DFT results

| Compound | Symmetry | Theory | Result |
|---|---|---|---|
| ScCu2AlO4 | #164 | MACE-MPA-0 (machine-learned potential) | single-crystal elastic constant C44 25.58 GPa; Poisson's ratio νH in the Hill approximation 0.337; polycrystalline longitudinal sound velocity 6.587 km/s; speed of sound (shear waves, polycrystal) 3.263 km/s; θD from the mean sound velocity 479.6 K |
| RhPtAl2 | P4/mmm | GGA-PBEsol | single-crystal elastic constant C44 100.4 GPa; directionally averaged bare plasma frequency 6.330 eV; basal-plane Drude plasma energy ħω_p 7.116 eV; c-axis unscreened plasma energy 4.352 eV; bulk resistivity × MFP, directional mean 9.831 10⁻¹⁶ Ω m²; (ρλ)_ab 7.589 10⁻¹⁶ Ω m² |